{"formula": "trigonal F6Na2Th", "sg": "P321", "xc": "r²SCAN", "electronic permittivity": 2.29, "lowest optical vibration [cm⁻¹]": 52, "highest vibration at Γ, with the longitudinal shift [cm⁻¹]": 475, "frequency of Na in step with its own copies [cm⁻¹]": 189}
{"formula": "Sr3Hg11Te2", "sg": "R-3m", "xc": "r²SCAN+rVV10, from the Fermi surface", "mean plasma frequency [eV]": 4.10}
{"formula": "rhombohedral Bi2PbPo2Te2", "sg": "R-3m", "xc": "optB86b-vdW", "magnetic moment [μB per atom]": 0.00}
{"formula": "tetragonal HLiO2Pb", "sg": "P4/nmm", "xc": "rev-vdW-DF2", "volume [Å³ per atom]": 12.2}
{"formula": "rhombohedral Au3K3P2", "sg": "R-3m", "case": "temperature: 600, doping: 19", "xc": "a relaxation time of 10 fs in PBEsol", "peak power factor with electrons at 600 K for 10 fs [μW/(cm K²)]": 50.9, "peak power factor with holes at 600 K for 10 fs [μW/(cm K²)]": 52.8}
{"formula": "K2TlF3", "sg": "I4/mmm", "xc": "r²SCAN+rVV10", "formation energy [eV per atom]": -2.58}
{"formula": "tetragonal BeFe2Si", "sg": "P4/mmm", "xc": "r²SCAN", "root-mean-square Fermi velocity [10⁵ m/s]": 4.51}
{"formula": "hexagonal Sc2O2S (scandium oxysulphide)", "sg": "P63/mmc", "xc": "mBJ", "calculated excess of the least direct gap over the band gap in mBJ [eV]": 0.52}